First-principles data

compound & system & functional & remark & intensity-weighted average harmonic wavenumber [1/cm] \\
\hline
hydroxylated α-cristobalite SiO₂(101) (single silanols, 4.9 OH/nm²) & band of the bend of OH bonded to Si (the 2nd highest in wavenumber of 3 such; 2 modes per cell) at the reacting site after the step Si-O-H* + HfCl4 → Si-O-HfCl3* + HCl (earlier: SiCl4 binds at O-H and loses Cl as HCl, then H2O replaces the grafted group's Cl with OH, releasing HCl (three times)), 1.6 nm² cell & PBEsol & such values missed their lab check in r2SCAN+rVV10; the product may have lower forms & 1045 \\